{"compound": "amorphous SiO2 with 4.1 OH per nm²", "system": "band of the O-H stretch of hydrogen-bonded OH bonded to Si (the lower in wavenumber of 2 such; one mode per cell) at the reacting site after the step O-H* + O-Ru(C5H5)* → (O)2Ru* + CpH (earlier: RuCp2 binds at O-H and loses Cp as CpH), 1.5 nm² cell", "method": "PBEsol", "remark": "not checked against measurements; one small patch, and a learned potential made the glass; the product may have lower forms", "infrared intensity I_⊥ (per cell, field perpendicular to the surface plane) [km/mol]": 0.9}